Computed values

Crystal; Case; Method; Result
second intermediate (Int2) in aqueous OH⁻ cleavage of the Si-Si bond in the SiH(SiH3)2-SiH3 silicon cluster model; "6 further explicit waters, etchant at 1 mol/L, associative path; at this point: with the bond broken and a new group on the center"; ωB97M-V/SMD//B3LYP-D4; "central Si atomic charge (IAO) 0.66 e; leaving-silicon IAO charge -0.20 e; Wiberg bond order (WBO) of the new silicon–oxygen bond 0.74"
the fourth transition state in the aqueous cleavage of the Si-Si bond of SiF3-SiH2F (a cluster model of silicon) by F⁻; "3 further explicit waters, etchant at 1 mol/L, associative path; at this point: 2 H transfers"; ωB97M-V/SMD//B3LYP-D4; "central Si atomic charge (IAO) 2.07 e; leaving-silicon IAO charge 0.36 e"
second intermediate formed when F⁻ cleaves the Si-Si bond of SiH2(SiH3)-SiH3 (cluster model of silicon) in water; "4 further explicit waters, etchant at 1 mol/L, associative path; at this point: with the bond broken and a new group on the center"; ωB97M-V/SMD//B3LYP-D4; "central Si atomic charge (IAO) 0.90 e; leaving-silicon IAO charge -0.29 e"
the third transition state in the aqueous cleavage of the Si-H bond of SiH(GeH3)2-H (a cluster model of SiGe) by water (helped by NH3); "3 further explicit waters, etchant at 1 mol/L, associative path; at this point: H transfer"; ωB97M-V/SMD//B3LYP-D4; "central Si atomic charge (IAO) 0.77 e; leaving-hydrogen IAO charge -0.44 e"
second intermediate (Int2) in aqueous OH⁻ cleavage of the Si-Si bond in the SiF3-SiH(SiH3)2 silicon cluster model; "3 further explicit waters, etchant at 1 mol/L, associative path; at this point: with the bond broken and a new group on the center"; ωB97M-V/SMD//B3LYP-D4; "central Si atomic charge (IAO) 2.12 e; leaving-silicon IAO charge -0.45 e; Wiberg bond order (WBO) of the new silicon–oxygen bond 0.89"
second intermediate in the aqueous cleavage of the Si-Si bond of Si(SiH3)2F-SiH3 (a cluster model of silicon) by F⁻ with NH4⁺; "3 further explicit waters, etchant at 1 mol/L, its parts already together, associative path; at this point: with the bond broken and a new group on the center"; ωB97M-V/SMD//B3LYP-D4; "central Si atomic charge (IAO) 1.14 e; leaving-silicon IAO charge -0.28 e"
third transition state in the aqueous cleavage of the Si-Si bond of Si(OH)3-SiH2SiH3 (a cluster model of silicon) by HF; "3 further explicit waters, etchant at 1 mol/L, associative path; at this point: 2 H transfers"; ωB97M-V/SMD//B3LYP-D4; "central Si atomic charge (IAO) 1.99 e; leaving-silicon IAO charge -0.21 e"